First-principles data

restructured a-SiO2 with F after substituting 2 F for each of 4.1 O atoms per nm², surface unit cell of 1.45 nm² / HSE06//r²SCAN+rVV10 (remark: a rebuilt layer, which a real surface needn't reach; one patch of a glass that a learned potential made) / shift of the vacuum level from the unmodified surface (against the potential deep in the slab) 0.11 eV
initially bare Si(100), with buckled dimers (p(2×2)), after adsorbing 5.1 HBr per nm², 1.18 nm² cell / RPBE//r²SCAN+rVV10 (remark: a rebuilt layer, which a real surface needn't reach; r2SCAN+rVV10 missed its lab check on level shifts) / shift of the vacuum level from the unmodified surface (against the potential deep in the slab) 0.30 eV
initially bare monoclinic HfO2(-111), after replacing 5.3 O per nm² by 2 Br each, 1.31 nm² cell / HSE06//r²SCAN+rVV10 (remark: a rebuilt layer, which a real surface needn't reach) / shift of the vacuum level from the unmodified surface (against the potential deep in the slab) 1.62 eV
initially clean amorphous InGaZnO4 with 12.0 adsorbed H atoms per nm², surface unit cell of 1.16 nm² / rev-vdW-DF2//r²SCAN+rVV10 (remark: a rebuilt layer, which a real surface needn't reach; one patch of a glass that a learned potential made) / shift of the vacuum level from the unmodified surface (against the potential deep in the slab) -0.90 eV
initially bare Ge(100), with buckled dimers (p(2×2)), after adsorbing 6.3 Br per nm², 1.28 nm² cell / rev-vdW-DF2//r²SCAN+rVV10 (remark: r2SCAN+rVV10 missed its lab check on level shifts) / shift of the vacuum level from the unmodified surface (against the potential deep in the slab) 1.07 eV
a rearranged form of amorphous Si3N4 with NH2 and NH, after replacing 1.7 NH2 per nm² by F, 1.16 nm² cell / r²SCAN+rVV10 (remark: one patch of a glass that a learned potential made) / shift of the vacuum level from the unmodified surface (against the potential deep in the slab) 0.42 eV
originally bare MgO(100) in which 2.8 O per nm² were replaced by 2 Br apiece, surface unit cell of 1.41 nm² / RPBE//r²SCAN+rVV10 (remark: a rebuilt layer, which a real surface needn't reach) / shift of the vacuum level from the unmodified surface (against the potential deep in the slab) 2.28 eV
Si0.5Ge0.5(100)-(2×1) with one H per dimer atom, after substituting Cl for 3.3 H per nm², surface unit cell of 1.23 nm² / RPBE//r²SCAN+rVV10 (remark: one random arrangement of the alloy; r2SCAN+rVV10 missed its lab check on level shifts) / shift of the vacuum level from the unmodified surface (against the potential deep in the slab) 0.62 eV
initially bare anatase TiO2(101) surface at an adsorbed HBr coverage of 3.4 nm⁻², surface unit cell of 1.16 nm² / RPBE//r²SCAN+rVV10 / shift of the vacuum level from the unmodified surface (against the potential deep in the slab) 0.74 eV
fluorinated monoclinic ZrO2(001) at 7.5 bridging F per square nanometre, following adsorption of 5.6 HF per square nanometre, surface unit cell of 1.07 nm² / rev-vdW-DF2//r²SCAN+rVV10 (remark: a rebuilt layer, which a real surface needn't reach) / shift of the vacuum level from the unmodified surface (against the potential deep in the slab) -0.08 eV
initially bare AlN(10-10), after adsorbing 4.3 H per nm², 0.93 nm² cell / r²SCAN+rVV10 / shift of the vacuum level from the unmodified surface (against the potential deep in the slab) 0.42 eV
initially bare rutile SnO2(110), after replacing 3.1 O per nm² by 2 Cl each, 1.29 nm² cell / RPBE//r²SCAN+rVV10 (remark: sensitive to the slab's thickness) / shift of the vacuum level from the unmodified surface (against the potential deep in the slab) 0.47 eV
HF adsorbed at 1.1 nm⁻² on hydroxylated bixbyite In2O3(111) bearing 3.4 bridge-bonded OH per nm², surface unit cell of 1.78 nm² / rev-vdW-DF2//r²SCAN+rVV10 (remark: a rebuilt layer, which a real surface needn't reach) / shift of the vacuum level from the unmodified surface (against the potential deep in the slab) 0.60 eV
initially bare α-Al2O3(0001), after adsorbing 7.3 HF per nm², 1.37 nm² cell / RPBE//r²SCAN+rVV10 (remark: a rebuilt layer, which a real surface needn't reach) / shift of the vacuum level from the unmodified surface (against the potential deep in the slab) 1.47 eV
a rearranged form of fluorinated β-Ga2O3(010), with terminal F and bridging F, after replacing 2.9 O per nm² by 2 F each, 1.37 nm² cell / r²SCAN+rVV10 (remark: a rebuilt layer, which a real surface needn't reach) / shift of the vacuum level from the unmodified surface (against the potential deep in the slab) -0.06 eV